r²SCAN molecular dynamics predicts that the recoil ejection of H from the surface of Si(110), with one H on each top Si atom, then modified (added HF: 4.8 per nm²) (kick along the outward normal to the H atom, which has 1 H-Si bond to the surface and lies 0.05 Å below the highest atom, 1.25 nm² cell at 0 K, one trajectory after a recoil of 4.338 eV) has an E⊥(H) at t = 1.93 fs of 3.51 eV, an E⊥(H) at t = 4.21 fs of 2.05 eV, an E⊥(H) at t = 7.24 fs of 0.95 eV, an E⊥(H) at t = 11.22 fs of 0.49 eV and an E⊥(H) at t = 17.9 fs of 0.25 eV.

r²SCAN molecular dynamics gives the recoil ejection of H from the surface of fluorinated monoclinic HfO2(001), with 7.6 bridging F per nm², then modified (added HF: 0.9 per nm²) (T = 0 K, cell area A = 1.06 nm², E_recoil = 5.681 eV, outward and ⊥ surface, H bound to 1 surface O, height −0.04 Å relative to the topmost atom, single trajectory) an E⊥(H) at t = 1.79 fs of 3.23 eV, an E⊥(H) at t = 4.52 fs of 1.04 eV, an E⊥(H) at t = 9.25 fs of 0.37 eV and an E⊥(H) at t = 16.17 fs of 0.23 eV.